When NiBe7C2 (I4/mmm) (no spin) is calculated with r2SCAN, the shear modulus G is 151 GPa and the modulus of elasticity is 353 GPa.
When BiSn2Se2Br3 (Cmc21) is calculated with DD-RSH-CAM with spin-orbit coupling, the computed DD-RSH-CAM minimum direct gap minus fundamental gap is 0.00 eV.